When orthorhombic AlSAt in Pca21, no. 29 is calculated with r2SCAN+rVV10, the Al–S nearest-neighbor distance is 2.29 Å and the Al–At nearest-neighbor distance is 2.57 Å.